Calculated properties

RPBE//rev-vdW-DF2 predicts that the reaction Al(CH3CH(CH2)CH3)2* + CuCl* → Al(CH3CH(CH2)CH3)2Cl* + Cu* on Al/Cu-terminated θ-CuAl2(101) (remark: the saddle is only one stage's, and another may be higher; DFT didn't follow the whole path) has a ΔE‡ from the separately adsorbed reactants of 0.07 eV.